DFT results

compound  system  theory  remark  q for E_VBM ≤ E_F ≤ E_CBM in a-In3GaZn2O8 [e]
O vacancy in the vicinity of the a-In3GaZn2O8/a-Al2O3 interface  4.2 Å into the amorphous In3GaZn2O8 from interface 2, at a site bonded to 3 In  HISS  one site in one model; shallow levels aren't counted; the defect moves or rebonds away from this site; a lower structure may be missing  2